Calculated properties

orthorhombic Cd₂Hg₂Zn₄P₄Br₃Cl (space group Fmm2) by PBEsol => energy of mixing ΔE_mix (reference states: CdHgZn₂P₂Br₂ and CdHgZn₂P₂Cl₂, both in space group Pmm2) 0.302 meV/atom
Cd2Hg2Zn4P4BrCl3 (space group Fmm2) by PBEsol => energy of mixing ΔE_mix (reference states: CdHgZn₂P₂Br₂ and CdHgZn₂P₂Cl₂, both in space group Pmm2) 0.050 meV/atom